Gd2LuH3S3 (P-6m2)
functional: DFT-r2SCAN
energy of formation: -1.71 eV per atom

La4Ni2O9 (C222)
functional: DFT-r2SCAN
energy of formation: -2.80 eV per atom

ThCr2Si2-type BaCo2As2 (I4/mmm)
functional: DFT-PBE
energy of formation: -0.62 eV per atom

Mg2HgZnPo4 (Pmn21)
functional: r²SCAN+rVV10
energy of formation: -0.42 eV per atom